Simulation summary

DFT (LDA) gives KCrSeTe (No. 160) a maximum spin magnetic moment on a single atom of 3.502 Bohr magnetons.